DFT results

Cu substituting for In near the a-HfO2/a-In2O3 interface, a-In2O3 side of interface 1, d = 3.2 Å; DFT-r2SCAN (remark: one site in one model; one charge is only metastable; the glass itself may hold the carrier; includes a wider rearrangement of the stack); transition level above valence band of amorphous In2O3 (0/-1): 1.25 eV